First-principles data

Formula & Symmetry & Functional & Result \\
\hline
Ge2SiAs3 & C2/m & r2SCAN & shear modulus 18 GPa; Young's modulus 43 GPa \\
CoPt15Se16 & Fmmm & r2SCAN & density 10.25 g/cm³; energy above competing phases 33 meV/atom; cohesive energy 4.43 eV/atom \\
actinium indium sulfide Ac3InS6 & Cmc2_1 & r2SCAN+rVV10 & volume 29.1 Å³/atom \\
Ta2Se & P-3m1 & vdW-DF-cx & density 12.54 g/cm³; energy above competing phases 302 meV/atom; states at Fermi level 0.50 per eV per atom \\